Calculations on tetragonal intermetallic MoMgZn2 (space group P4/mmm, tetragonal) with r2SCAN yield a volume of 16 Å³ per atom.

Calculations on cubic intermetallic TaMn (space group Pm-3m, cubic) with HSE06 yield a volume of 14 Å³ per atom.

With HSE06, we obtain for hexagonal intermetallic Ni3In (space group P63/mmc, hexagonal) (remark: doubtful) a volume of 13 Å³ per atom.

Calculations on orthorhombic ordered Cd0.75Zn0.25Te (space group Pmm2, orthorhombic) with HSE06 yield a volume of 34 Å³ per atom.